formula  case  theory  remark  clamped-film piezoelectric coefficient d33,f along the film normal [pm/V]
Mg and Ti co-doped wurtzite AlN (16.7% and 16.7% of cation sites, respectively)  (0001) film, 0% biaxial strain, one Al32Mg8Ti8N48 SQS, single-domain  LDA  the same calculation in r2SCAN+rVV10 missed its lab check  8.75
wurtzite-type AlN with lanthanum substituted on 8.33% of the cation sites  (0001) film, +2% biaxial strain, one Al44La4N48 SQS, single-domain  PBEsol  the same calculation in r2SCAN+rVV10 missed its lab check  7.75